DFT results

When Hf₄Se₄TeS₃ [P3m1] is calculated with HSE03, the computed band gap is 0.86 eV. When Pt₃STe₃Se₂ [R3] is calculated with rVV10 (remark: doubtful: the cell and its end members may not have kept one structure), the energy of mixing from Pt3SSe5 and Pt3STe5 in the R3 structure is 2.993 meV/atom. We ran r2SCAN on ScAl2Si2 [P-3m1] and found that its density of states within about 0.2 eV of the Fermi level is 0.343 states/eV per atom. We ran r2SCAN on LaCoSi [P4/nmm] and found that its volume is 20.2 Å³/atom. We ran PBEsol on Al₂In₂As₃P [R3m] and found that its volume is 24.7 Å³/atom. When SnTiO₄ [I4₁md] is calculated with TPSSh, the computed smallest direct gap is 2.824 eV. We ran rVV10 on Ga₄Te₃Se [P3m1] (under +2.25% shear between [0001] and [11-20]) and found that its energy relative to the unstrained cell is 0.371 meV/atom and its shear stress is 0.175 GPa. When Al₃B₂As₅ [Imm2] is calculated with r2SCAN, the volume is 18.9 Å³/atom.